DFT results

orthorhombic CuZn3Ga(010) surface (space group Cmcm), d_slab = 23.0 Å / LDA / calculated band gap: 0.00 eV
tetragonal Hf2AgZn2 (space group P4/mbm) / r2SCAN / N(E) within ~0.2 eV of E_F: 0.572 states/eV per atom
tetragonal Ta5W4Cu(110) surface (space group P4/mmm), d_slab = 4.5 Å / HSE06 / work function Φ: 4.70 eV
orthorhombic InGa3PAs3 (space group Pmm2), neutral vacant phosphorus site (VP), 32-atom host supercell, chemical potentials taken from the elemental phases / r2SCAN / defect formation energy: 3.02 eV
orthorhombic Rh6CuAl5(010) surface (space group Cmmm), d_slab = 18.8 Å / HSE06 (remark: doubtful: it includes the strain energy of another functional's geometry) / surface energy γ: 2.35 J m-2
CuSn2 (space group Fm-3m), (111) surface, 7.4 Å film / OFR2 (remark: doubtful: it includes the strain energy of another functional's geometry) / surface energy γ: 0.50 J m-2
rocksalt neptunium nitride, neutral vacant nitrogen site (VN), 32 atoms per supercell / PBEsol / average nearest-neighbor outward relaxation at the defect site: -0.043 Å / greatest distance moved by any host atom: 0.043 Å
Bi2Sb4S2Te7 (space group P3m1) / PBEsol+D3(BJ) / calculated HOMO-LUMO gap: 0.174 eV
Al4Zr4TeSe3 (space group I4mm) / r2SCAN / formation enthalpy: -0.36 eV atom⁻¹
orthorhombic TaNb2Mo3(010) surface (space group Amm2), d_slab = 9.6 Å / r2SCAN+SOC (remark: doubtful: it includes the strain energy of another functional's geometry) / surface energy γ: 3.25 J m-2
monoclinic Mo2Re2S5Te3 (space group Pm), neutral vacant tellurium site (VTe) (site 3 of 3), 48-atom host supercell, chemical potentials taken from the elemental phases / optB88-vdW (remark: doubtful: it includes the strain energy of another functional's geometry) / defect formation energy: 0.66 eV
FeAu4, (101)-oriented film, thickness ≈ 8 Å, indexed as {551} in the underlying cubic cell, Ag substituted for the outermost Au / HSE06 / N(E) within ~0.2 eV of E_F: 0.281 states/eV per atom / spin polarisation of the electronic states near the Fermi level: -14.02 % / largest single-site spin moment (m_max): 3.416 μ_B